Simulation summary

Q: What does DFT-r2SCAN give for a neutral N interstitial in Ti3In (Fm-3m) (32-atom cell, Ti-rich)?
A: The formation enthalpy is -2.55 eV.

Task: estimate the rVV10 result for a nanosheet of monoclinic Ge₂PtSe₂Te₂ (C2/m, monoclinic) (2 monolayers).
Answer: E_vac − E_CBM 5.27 eV

Task: estimate the PET-OMat-S (machine-learned potential) result for orthorhombic lithium iron dioxide (Cmcm, orthorhombic).
Answer: mean atomic volume 9.7 Å3/atom

Task: estimate the BEEF-vdW result for the (010) facet of monoclinic Mo₂La₂C₃ (C2/m, monoclinic) (8.6 Å slab).
Answer: workfunction 3.19 eV

Q: What does DFT-HSE06 give for the (110) facet of tetragonal Pt₈Mg (I4/mmm, tetragonal) (17.6 Å slab)?
A: The theoretical E_gap is 0.00 eV.

In the lab, undoped MgTiO3 (R-3) shows a band gap of 3.7 eV (298 K).
Q: What does r2SCAN0 give for Cr substituting for Mg in geikielite (MgTiO3) (R-3) (1 in 14)?
A: The theoretical largest spacing between adjacent energy levels near the Fermi level is 2.463 eV, the total spin magnetic moment of the cell is 4 Bohr magnetons and the largest local spin magnetic moment μ_spin is 3.440 Bohr magnetons.

Q: What does vdW-DF3-opt1 give for Ca3YAu4 (Im-3m)?
A: The average DOS within approximately ±0.4 eV of the Fermi level is 0.631 states/eV per atom.

Q: What does DFT-HSE06 give for the (100) surface of La2TaN3O (Immm) (7.9 Å film)?
A: The E_vac − E_CBM is 1.46 eV.

Q: What does HISS give for triclinic Ni₂CoB (P1, triclinic)?
A: The theoretical E_gap is 0.00 eV.

Q: What does DFT-PBEsol give for the (101) facet of tetragonal tungsten digermanide (I4/mmm, tetragonal) (6.1 Å slab)?
A: The workfunction is 4.84 eV.

Task: estimate the PBEsol+DMFT result for a substitutional Fe impurity at the Mn site in tetragonal dimanganese boride (I4/mcm, tetragonal) (1 out of 16).
Answer: largest screened d-shell local moment in the paramagnetic phase 0.464 Bohr magnetons and maximum instantaneous local moment of a d shell 2.007 Bohr magnetons

Q: What does DFT-HSE06 give for a substitutional Be impurity at the Mn site in CrB-type manganese monoboride (1 out of 12) (remark: doubtful)?
A: The substitution energy E_sub is 0.96 eV.